Computed values

Compound & Space group & Theory & Result \\
\hline
Nb$_2$K$_2$O$_5$ & P4/mmm, tetragonal & r²SCAN & volume 14.2 Å³/atom \\
Ga$_4$Li$_3$ & R3m, rhombohedral & r²SCAN & net magnetic moment 0.00 μB/atom \\